Simulation summary

We ran PBEsol on ZnAg₂GeS₄ (Pc) and found that its cell volume per atom is 20.9 Å³ per atom.

We ran SevenNet-l3i5 (machine-learned potential) on Y<sub>2</sub>Sb (P4/nmm) (remark: without LO-TO splitting) and found that its highest Γ-point phonon frequency is 170 cm-1.

We ran optPBE-vdW on Mg<sub>2</sub>CdZnO<sub>4</sub> (P-4m2) (under uniaxial strain of +0.5% in the [001] direction) and found that its energy difference ΔE with respect to the unstrained lattice is 0.038 meV atom⁻¹ and its uniaxial stress (tension positive) is 0.238 GPa.

We ran MS-B86bl on Y<sub>2</sub>ZrN<sub>3</sub> (P-3m1) (P = 4 GPa) and found that its cell volume per atom is 13.4 Å³ per atom.

When Mg2Sc2MoWO8 (C2/m) (+0.75% uniaxial strain along [010]) is calculated with r²SCAN+D3(BJ)-ATM (remark: not the ground state), the net magnetization is 0.00 Bohr magnetons per atom.

We ran r2SCAN on CaMg<sub>3</sub>Se<sub>4</sub> (Cm) and found that its unit-cell parameter a is 15.77 Å, its cell parameter along the b axis is 4.326 Å, its cell parameter along the c axis is 7.567 Å, its crystal density is 3.137 g/cm^3, its average nearest-neighbor distance is 2.599 Å and its angle β between the conventional lattice vectors a and c is 118.4 degrees.

When tetrapalladium sulfide (P-42<sub>1</sub>c) is calculated with TASK, the density of states N(E) averaged over approximately E<sub>F</sub> ± 0.2 eV is 0.478 states/eV per atom.

When SrZn (Cmcm) is calculated with PBEsol, the cell volume per atom is 30.1 Å³ per atom.